a Si dangling bond (backed by three O) with added F near the interface of SiO2 on Si(111), 4.8 Å into the amorphous SiO2 from interface 2 | HSE (remark: one site in one model; the site was built around H, so may be tight; a lower structure may be missing; not checked against measurements) | ΔE_rxn for passivation (ref. molecular F2, E_F at Si midgap, neg. = exothermic) -6.18 eV | energy of the passivation reaction consuming HF and liberating 1/2 H2, for a Fermi level in the middle of the Si gap (negative values exothermic) -3.27 eV
•N≡Ga3 dangling bond with an added F, near the interface of Al2O3 on GaN(0001), at a depth of 1.2 Å in GaN, measured from interface 2 between its N face (000-1) and Al2O3 | r²SCAN (remark: one site in one model; the site was built around H, so may be tight; a lower structure may be missing; the passivant doesn't stay bonded at the defect; the defect moves or rebonds away from this site; its depth differs with its charge; not checked against measurements) | reaction energy ΔE of passivation by atom exchange with F2 molecules, for a Fermi level in the middle of the GaN band gap (ΔE < 0 if exothermic) -2.54 eV | ΔE_pass for HF → 1/2 H2 passivation (exothermic < 0), E_F at midgap of GaN 0.27 eV
C substituting for O, with F added, near the a-Al2O3/a-InGaZnO4 interface, a-InGaZnO4 side of interface 1, d = 2.8 Å | r²SCAN (remark: one site in one model; includes a wider rearrangement of the stack; an unsure charge correction; not checked against measurements) | energy change on passivation, atoms exchanged with F2 molecules, Fermi level at midgap of amorphous InGaZnO4 (negative if exothermic) -2.92 eV | defect passivation energy using HF precursor, 1/2 H2 released, mid-gap Fermi level of amorphous InGaZnO4 (negative = energy released) -0.10 eV
complex of one oxygen vacancy and 2 fluorine atoms near the interface of SiO2 on the polar surfaces of GaN, a-SiO2/GaN(000-1) N-face, interface 2, 1.4 Å into the a-SiO2 | HSE (remark: one site in one model; includes a wider rearrangement of the stack; not checked against measurements) | reaction energy ΔE of passivation by atom exchange with F2 molecules, for a Fermi level in the middle of the GaN band gap (ΔE < 0 if exothermic) -6.14 eV | passivation reaction energy (negative if exothermic) from 2 HF, releasing H2 (Fermi level at mid-gap of GaN) -0.33 eV